Calculated properties

| crystal | space group | theory | remark | net magnetic moment [μB per atom] |
|---|---|---|---|---|
| Ba8Zr3Sb4O24 | P-3m1 | HSE | - | 0.00 |
| monoclinic IrTb2Zn | P2_1/m, No. 11 | r²SCAN | 4f moments left out | 0.00 |
| monoclinic bismuth tetratitanate | C2/c, No. 15 | r²SCANh | - | 0.00 |
| hexagonal GaInSe3 | P6_1, No. 169 | r²SCAN+rVV10 | - | 0.00 |
| triclinic CrFLiO4P | P-1, No. 2 | r²SCAN+rVV10 | the magnetic order is undecided | 0.38 |
| post-perovskite CaO3Pt | - | r²SCAN+rVV10 | - | 0.00 |
| monoclinic Ge2RuY2 | C2/m, No. 12 | r²SCAN | the magnetic order is undecided | 0.04 |
| rhombohedral GaPSZn | R3m, No. 160 | r²SCAN+rVV10 | - | 0.00 |
| beta-tantalum oxynitride | - | HSE | - | 0.00 |
| orthorhombic Ag5Mg | Cmmm, No. 65 | r²SCAN | - | 0.00 |
| monoclinic Hf4N6Zr | C2/m, No. 12 | r²SCAN | - | 0.00 |
| orthorhombic Ga9Rh3Y2 | Cmcm, No. 63 | r²SCAN | - | 0.00 |
| Li7Mg2 | P-3m1 | r²SCAN | - | 0.00 |
| spinel cadmium manganite | - | r²SCAN | - | 0.00 |
| cubic Gd3O6Sc | Ia-3, No. 206 | r²SCAN | - | 0.00 |
| rhombohedral Ga2Hf5N3 | R-3m, No. 166 | r²SCAN | - | 0.00 |
| 2H-tungsten diselenide | P6_3/mmc, No. 194 | r²SCAN+D4 | - | 0.00 |
| monoclinic N3Y2Zr | C2/m, No. 12 | r²SCAN | - | 0.00 |
| tetragonal RhSi3Th | I4mm, No. 107 | r²SCAN | - | 0.00 |
| HfZn2Ga | P4/mmm | r²SCAN | - | 0.00 |
| orthorhombic AsS6Sb3 | Pmn2_1, No. 31 | r²SCAN+rVV10 | - | 0.00 |
| hexagonal P3Pd2Sr3 | P-62m, No. 189 | r²SCAN | - | 0.00 |
| tetragonal AuBi4Rh | P4/mmm, No. 123 | r²SCAN+rVV10 | - | 0.00 |
| trigonal Fe3GaSi2 | P-3m1, No. 164 | r²SCAN | - | 0.00 |